First-principles data

amorphous InGaZnO4 (cooled at 3 K/ps), O atom (bonded to 1 In and 2 Ga; 2.58 Å from the defect) at an O vacancy holding two H (charge +2; as one H on metal and a hydroxyl; the missing O was bonded to 3 In and 1 Zn; nearest metals In at 2.1 Å, In at 2.1 Å, In at 2.6 Å, Zn at 2.7 Å and Ga at 3.2 Å) | r²SCAN (remark: such values missed their lab check; a learned potential made the glass) | C_Q (e²qQ/h) of ¹⁷O: 5.59 MHz | electric field gradient asymmetry parameter: 0.71